First-principles data

[DFT (r2SCAN)] ZrGaSb in I4/mmm: magnetic moment = 0.00 Bohr magnetons per atom
[r2SCAN+rVV10] LaCI in C2/m: magnetic moment = 0.00 Bohr magnetons per atom
[DFT (r2SCAN)] TiCuGe2 in P4/nmm: magnetic moment = 0.00 Bohr magnetons per atom
[DFT (r2SCAN)] BaCu4Se3 in P4/mmm: magnetic moment = 0.00 Bohr magnetons per atom
[r2SCAN+rVV10] Ba4Ag3F11 in R3m: magnetic moment = 0.00 Bohr magnetons per atom
[DFT (r2SCAN)] Li2Mg2AlP3 in Imm2: magnetic moment = 0.00 Bohr magnetons per atom
[optB86b-vdW] β-germanium diselenide: magnetic moment = 0.00 Bohr magnetons per atom
[DFT (r2SCAN)] Zr4Cu3Ge8 in P-42m: magnetic moment = 0.00 Bohr magnetons per atom
[r2SCAN+rVV10] Na3YCl6 (sodium yttrium chloride) in C2: magnetic moment = 0.00 Bohr magnetons per atom
[r2SCAN+rVV10] ilmenite-type CuVO3 in R-3: magnetic moment = 0.00 Bohr magnetons per atom
[DFT (r2SCAN)] CoP2 (cobalt diphosphide) in Pnnm: magnetic moment = 0.00 Bohr magnetons per atom
[DFT (r2SCAN)] La2Ni3 in Cmce: magnetic moment = 0.00 Bohr magnetons per atom
[r2SCAN+rVV10] YAuSb in F-43m: magnetic moment = 0.00 Bohr magnetons per atom
[HSE06+D3] PbSb2O6 (lead metaantimonate) in P-31m: magnetic moment = 0.00 Bohr magnetons per atom
[DFT (r2SCAN)] K3Pb2F11 in I4/m: magnetic moment = 0.00 Bohr magnetons per atom
[DFT-PBE] Th3Sn2 in P4/mbm: magnetic moment = 0.00 Bohr magnetons per atom
[DFT (r2SCAN)] MgCdSi2Se6 in C222: magnetic moment = 0.00 Bohr magnetons per atom
[DFT (r2SCAN)] RbNbB2O6 in Pmn2_1: magnetic moment = 0.00 Bohr magnetons per atom
[r2SCAN+rVV10] Pb3V2O8Cl2 in P2/c: magnetic moment = 0.00 Bohr magnetons per atom
[DFT (r2SCAN)] spinel CaY2S4: magnetic moment = 0.00 Bohr magnetons per atom
[DFT (r2SCAN)] BaSiAs2 in C2/c: magnetic moment = 0.00 Bohr magnetons per atom
[r2SCAN+rVV10] Ruddlesden-Popper cesium tetrachlorocadmate: magnetic moment = 0.00 Bohr magnetons per atom
[HSE06+D3] HgInIO6 in P321: magnetic moment = 0.00 Bohr magnetons per atom
[DFT (r2SCAN)] SnSi4O(AsO4)6 in R-3c: magnetic moment = 0.00 Bohr magnetons per atom